Calculated properties

A C atom (bonded to 2 H, N and C) of intact adsorbed AlH3(NEtMe2) on hydroxylated α-Al2O3(0001), with 15.3 bridging OH per nm² (coverage 0.73 per nm²) was studied in r²SCAN+rVV10, where its shortest bond length C-H equals 1.09 Å, its longest bond length C-H equals 1.10 Å, its bond length C-N equals 1.48 Å, its bond length C-C equals 1.52 Å and its height above the adsorbate-free surface's top heavy atom equals 4.7 Å.
Within r²SCAN+rVV10, a C atom (in CH3; bonded to 3 H, and to 3 Ta of the surface) of reacted SiMe3Cl (split into C2H6Si (on Ta), CH3 (on Ta) and Cl (on Ta)) on bare θ-TaN(0001), ending in Ta (coverage = 1.12/nm2) (remark: the surface is metastable, as it has a lower form; other products may be lower) is found to have a shortest bond length C-H of 1.12 Å, a longest bond length C-H of 1.14 Å, a shortest bond length C-Ta (to the surface) of 2.29 Å, a longest bond length C-Ta (to the surface) of 2.49 Å and a height above the adsorbate-free surface's top heavy atom of 1.7 Å.
A C atom (bonded to 3 H and C) of adsorbed Pt(MeCp)Me3 (with a ligand detached from its metal) on pristine AlN(10-10) (coverage = 1.08/nm2) was studied in r²SCAN+rVV10 (remark: partly dissociated, with a bond stretched by over 18%), where its shortest bond length C-H equals 1.09 Å, its longest bond length C-H equals 1.10 Å, its bond length C-C equals 1.49 Å and its height above the adsorbate-free surface's top heavy atom equals 3.1 Å.
Within r²SCAN+rVV10, a C atom (in C2H6N; bonded to 3 H and N; one of 2 alike) of the adsorbed product of the step Zr(NMe2)4 → Zr(NMe2)3* + NMe2* on bare monoclinic HfO2(-111) (coverage 0.76 per nm²) (remark: the product may have lower forms) is found to have a shortest bond length C-H of 1.09 Å, a longest bond length C-H of 1.10 Å, a bond length C-N of 1.45 Å and a height above the adsorbate-free surface's top heavy atom of 2.1 Å.
A C atom (in C2H6Ga; bonded to 3 H and Ga; one of 2 alike) of the adsorbed product of the step N-H* + GaMe3 → N-GaMe2* + CH4 on TiN(111), with a full layer of NH in the places of the next N (coverage 1.08 per nm²) was studied in r²SCAN+rVV10 (remark: an idealized termination; the product may have lower forms), where its shortest bond length C-H equals 1.09 Å, its longest bond length C-H equals 1.10 Å, its bond length C-Ga equals 2.00 Å and its height above the adsorbate-free surface's top heavy atom equals 2.8 Å.
Within r²SCAN+rVV10, a C atom (bonded to 3 H and Si; one of 3 alike) of intact adsorbed SiMe3(NMe2) on bare Cu(100) (coverage 0.99 per nm²) is found to have a shortest bond length C-H of 1.09 Å, a longest bond length C-H of 1.10 Å, a bond length C-Si of 1.86 Å and a height above the adsorbate-free surface's top heavy atom of 3.3 Å.
Within r²SCAN+rVV10, a C atom (bonded to 3 H and N; one of 4 alike) of intact adsorbed Zr(NEtMe)4 on SiO2 (amorphous, dried, strained and exposed Si, free OH: 1.4/nm²) (coverage = 0.69/nm2) (remark: one small patch, and a learned potential made the glass; the surface is metastable, as it has a lower form; at best metastable, as a reacted form is lower) is found to have a shortest bond length C-H of 1.09 Å, a longest bond length C-H of 1.10 Å, a bond length C-N of 1.45 Å and a height above the adsorbate-free surface's top heavy atom of 1.7 Å.
A C atom (in C2H6N; bonded to 3 H and N; one of 2 alike) of reacted Ta(NMe2)5 (split into C8H24N4Ta (on Ni and Si) and C2H6N (on Ni and Si)) on pristine NiSi(010) in the Pnma setting with b as the smallest lattice parameter (coverage = 0.44/nm2) was studied in r²SCAN+rVV10 (remark: the thin slab distorts; the surface is metastable, as it has a lower form; other products may be lower), where its shortest bond length C-H equals 1.09 Å, its longest bond length C-H equals 1.10 Å, its bond length C-N equals 1.46 Å and its height above the adsorbate-free surface's top heavy atom equals 2.4 Å.